First-principles data

Task: estimate the r²SCAN+rVV10 result for molybdenum sulfide (Mo9S2) (I4/mmm, #139).
Answer: cell volume per atom 15.9 Å³/atom

Q: What does DFT (r2SCAN) give for the (130) face of hafnium tin oxide (HfSn2O6) (Cmmm, #65)?
A: The surface energy γ is 1.47 J/m².

Q: What does r²SCAN+rVV10 give for K3TaTe4 (I-43m)?
A: The E_form is -0.92 eV atom⁻¹.

Task: estimate the DFT (r2SCAN) result for Hf4AsN4Te (P-3m1, #164).
Answer: density ρ 10.25 g/cm3, crystal binding energy relative to isolated atoms 6.57 eV atom⁻¹ and electronic DOS g(E_F) 0.13 per eV per atom

Task: estimate the DFT (r2SCAN) result for L10 MnPd.
Answer: modulus of rigidity (G) 73 GPa and Young's modulus (Y) 188 GPa

Task: estimate the DFT (r2SCAN) result for calcium beryllium nitride (CaBe2N2) (I4/mcm, #140).
Answer: calculated bandgap energy 2.91 eV

Q: What does DFT (r2SCAN) give for K2Sc3Zr6O6N6 (Cm, #8)?
A: The bulk modulus is 130 GPa.

Q: What does DFT (r2SCAN) give for the (331) face of scandium ruthenium platinum silicide (Sc15Ru8Pt8Si) (F-43m, #216)?
A: The surface energy γ is 1.97 J/m².

Task: estimate the hybrid DFT (HSE06) result for K2PdSi5S12 (C2/m, #12).
Answer: calculated bandgap energy 2.60 eV

Q: What does DFT (r2SCAN) give for Mn12P23S (P1, #1)?
A: The density ρ is 4.75 g/cm3, the crystal binding energy relative to isolated atoms is 3.72 eV atom⁻¹ and the electronic DOS g(E_F) is 0.154 per eV per atom.

Task: estimate the DFT (r2SCAN) result for thorium manganese iron silicide (Th4MnFe3Si4) (P-42m, #111).
Answer: total magnetic moment per atom 0.04 μB per atom

Task: estimate the DFT (r2SCAN) result for the (001) Mn8Si2B3 surface (Pmmn, #59) (remark: on the Mn side of (001), with the saddle 0.10 eV below the gas).
Answer: r2SCAN E_act for surface dissociation of N2 (gas-phase initial state) 0.00 eV

Q: What does DFT (r2SCAN) give for the (1-12) surface of Ni5Pt6 (P1)?
A: The DFT-r2SCAN H2O adsorption energy is -0.63 eV, the DFT-r2SCAN NH3 adsorption energy is -1.04 eV and the H2O adsorption energy minus NH3 adsorption energy with the r2SCAN meta-GGA functional is 0.41 eV.

In the lab, AlN (P63mc) shows a cohesive energy of 5.7883 eV per atom (enthalpy of atomisation at 298.15 K). In the lab, AlN (wurtzite, P63mc) shows a density of 3.26 g/cm³ (300 K).
Task: estimate the DFT (r2SCAN) result for 3C-AlN.
Answer: density ρ 3.27 g/cm3, signed distance to the hull of all other phases (positive above) 24 meV/atom and crystal binding energy relative to isolated atoms 5.81 eV atom⁻¹

Task: estimate the r²SCAN+rVV10 result for Cs12Ag5BiAuTa5Te20Se4 (F222, #22).
Answer: calculated minimum direct energy gap 0.50 eV

Task: estimate the DFT (r2SCAN) result for iron gallium carbide (Fe3GaC) (R-3m, #166).
Answer: calculated bandgap energy 0.00 eV

Task: estimate the DFT (r2SCAN) result for the (001) BaLaSiO3N surface (P212121, #19).
Answer: surface energy γ 0.97 J/m²

Q: What does r²SCAN+rVV10, against HSE06's band edges give for C on N's site in BN (P63mc)?
A: The acceptor level above the VBM is 1.20 eV and the depth of the deepest carbon defect level is 1.20 eV.

Task: estimate the DFT (r2SCAN) result for sodium yttrium carbide (NaY7C4) (P-6m2, #187) (remark: the magnetic order is undecided).
Answer: highest magnetic moment on any atom 0.12 μ_B, saturation magnetisation μ_0M_s 0.01 T and magnitude of the spin polarization at the Fermi level 55 %

Task: estimate the r²SCAN+U result for Mg7Co2O9 (I4/mmm).
Answer: calculated minimum direct energy gap 3.36 eV

Task: estimate the DFT (r2SCAN) result for Ir4GeAs3 (Pm, #6).
Answer: cell volume per atom 15.9 Å³/atom

Q: What does DFT (r2SCAN) give for the (001) Mo3Ge2Si4 surface (Immm, #71)?
A: The surface energy γ is 2.07 J/m².

Q: What does DFT (r2SCAN) give for double perovskite LiLa2TaO6?
A: The total magnetic moment per atom is 0.00 μB per atom.

Q: What does DFT (r2SCAN) give for the (213) face of Nb-Co-Os-Sn compound Nb2CoOsSn2 (I-42d, #122)?
A: The surface energy γ is 2.02 J/m².